{"compound": "Rb₂KF₃", "space_group": "#15", "method": "HSEsol", "remark": "doubtful: it includes the strain energy of another functional's geometry", "energy of mixing from KF and RbF in the Fm-3m structure [meV/atom]": 5.922}